Calculated properties

At the DFT-HSE06 level, vanadium (V, which isn't a vacancy) on Al's site in wurtzite AlN in P63mc (charge -1, spin 3/2, about C1 symmetry, nucleus: V with 4 N at 2.06 to 2.11 Å, part of the defect and with the most spin) (remark: transition-metal guests' couplings missed their lab check; the orbital term is left out, and may be large) shows an A_iso(⁵¹V) of -87.8 MHz and a ⁵¹V anisotropic hyperfine coupling constant b (A_∥ = A_iso + 2b) of 10.4 MHz.
According to harmonic transition-state theory on rev-vdW-DF2, the reaction Ni(EtCp)2* → Ni(EtCp)* + (EtCp)* on Ni/Si-terminated NiSi(010) (axes b < a < c) (remark: this method missed its lab check on barriers; DFT didn't follow the whole path) has a log₁₀ of the forward rate constant k_f (s⁻¹) at 200 °C of 0.2, a log₁₀ of the forward rate constant k_f (s⁻¹) at 300 °C of 2.4, a log₁₀ of the forward rate constant k_f (s⁻¹) at 400 °C of 4.0, a 300 °C reverse rate constant per site at unit coverages, log10(k/s⁻¹) of -18.4 and a log10 of the reactive uptake coefficient per gas-surface collision at T = 300 °C of 0.0.
At the rev-vdW-DF2 level, a bilayer of ZrSSe (S-Zr-Se from the bottom) on ZrSe2 in AbC BcA stacking (sites lettered from the bottom, anions in capitals, strained to a common lattice) (remark: not checked against measurements) shows an E_v vs. top-surface vacuum level of -5.769 eV and a conduction band minimum relative to the top vacuum level of -5.548 eV.
According to DFT-r2SCAN, an O atom (bonded to 1 Ga and 2 Zn at 1.79 to 1.90 Å) in non-crystalline Ga-Zn oxide of metal composition Ga:Zn = 1:5 (defect-free, quenched sample 4) (remark: such values missed their lab check; a learned potential made the glass) has a ¹⁷O quadrupole coupling constant (C_Q) of 5.15 MHz and an EFG asymmetry parameter η of 0.57.
According to PBEsol (partly with r2SCAN force constants) + T-matrix and Boltzmann transport, Si incorporated on the O sublattice in bixbyite diindium trioxide in Ia-3, no. 206 (charge +4, Si relaxed off the site, like an interstitial beside a vacancy, no free-carrier scattering, 1e20 defects/cm³) (remark: the same calculation in r2SCAN missed its lab check on dopants that give free carriers; the defect's scattering is probably a little low) has a κ_L (300 K, defect IFC perturbation only) of 5.93 W/(m·K).
According to a mean-field microkinetic model on optB88-vdW//rev-vdW-DF2 (worse than guessing on published processes), Ni grown on Ni(111) by thermal ALD with Ni(CH2CHCH2)Cp as the precursor and H2O as the co-reactant (doses: 10 Pa for 2 s then 100 Pa for 10 s, with 5 s purges) (remark: this model missed its lab check; the model has no sink for the precursor's carbon, so any that stays limits growth; no sign that the precursor is stable) has an upper edge of the ALD window within the scanned range of 50 to 400 °C of 400 °C.
According to ωB97M-V//ωB97X-D3(BJ), the gas-phase ion-pair formation e⁻ + Ti(OMe)4(OMe2) → Ti(OMe)4⁻ + Me2O⁺ + e⁻ (remark: not checked against measurements) has an E_th (thermochemical, 0 K) of 9.62 eV.
According to HSE06 on r2SCAN geometries, substitutional Ag on the Ge site at the Lomer dislocation core in germanium (Ge) in Fd-3m, no. 227 (Burgers vector 1/2⟨110⟩, line along ⟨110⟩, glide plane (001), core structure: 5/7 ring, one defect per 16.1 Å of line) (remark: the same calculation in r2SCAN missed its lab check in Si; may be much too strong, as the cell's other dislocations add to the shear; an electronic state is unsure; the crystal between the cell's cores is strongly sheared) has a defect–dislocation binding energy at E_F = E_V + 0.05 eV, positive for attraction of 1.02 eV and a defect–dislocation binding energy at E_F = E_V + 0.14 eV, positive for attraction of 1.16 eV.
At the r2SCAN+rVV10 level, polar orthorhombic (Pca21) HfO2 with Sn on 6.25% of the cation sites (clamped to the polar phase's (111) plane at 0% biaxial strain, in its own lowest orientation, one quasi-random Hf30Sn2O64 cell) (remark: not checked against measurements) shows a ΔE relative to the polar Pca2_1 film of 0.0 meV per formula unit.
According to HSE06 + Boltzmann transport with a constant relaxation time, vanadium diphosphide (VP2) in C2/m, no. 12 (r2SCAN structure, axes b < c < a) (remark: the same calculation in r2SCAN missed its lab check on Hall coefficients for a constant mean free path; its Fermi surface is small, so slight doping could change this greatly; a component's sign depends on the scattering that is assumed) has a direction-averaged ordinary low-field Hall coefficient R_H at 295 K (negative for electrons) of -109 ×10⁻¹⁰ m³/C.
At the one-shot HSE06 on r2SCAN+rVV10 orbitals and geometries level, an antipolar o-Hf0.5Zr0.5O2 (010) film (Pbca, freestanding, 6 cation layers thick) (indexed on a 10.0 × 5.2 × 5.1 Å cell, Hf and Zr in alternate planes, with 2 × (O replaced by 2 F) on each face per 51 Å² cell) (remark: not checked against measurements; the k-mesh can miss a band edge) shows an ionisation potential referenced to the higher of the two faces' vacuum levels of 9.00 eV, a lower of the two faces' vacuum levels minus the valence band edge energy of 8.83 eV, an electron affinity referenced to the higher of the slab's two vacuum levels of 3.45 eV, a χ (surface with lower E_vac) of 3.27 eV and a theoretical band gap E_g (counting any surface states) of 5.6 eV.
At the r2SCAN+rVV10 level, an adatom of Cu on free-standing monolayer 1T-SnS2 (remark: the adatom has sunk in, nearly as a split interstitial; such values missed their lab check) shows an ε(+/0) − E_v of 1.22 eV, an E_c − ε(+/0) of 0.74 eV and an absolute (+1/0) transition level (vacuum level = 0) of -5.90 eV.